Computed values

orthorhombic NaBa$_2$TaO$_5$ (Immm) / PBEsol / m$_e$*: 0.49 m_0
rhombohedral Sc$_2$In$_2$C (R$\bar{3}$m) / r²SCAN+rVV10 / formation energy: -0.58 eV per atom
monoclinic As$_2$Se$_3$, [001] axis strained uniaxially by -3% / HSE06+D3(BJ) / lowest optical phonon frequency at Γ (imaginary shown as negative): 23.32 cm^-1
tetragonal MoWO$_4$ (P4/mmm) / HISS / calculated bandgap: 2.63 eV